Calculations on NiLa2P2 (I4/mmm) (under biaxial strain of +3% in the (100) plane, other dimensions fixed) with PBEsol+DMFT yield a largest long-lived d-shell local moment in the paramagnetic state of 0.256 μ_B, a max. d-shell μ_inst of 0.985 μ_B and a quasiparticle mass enhancement factor m*/mb of 1.366.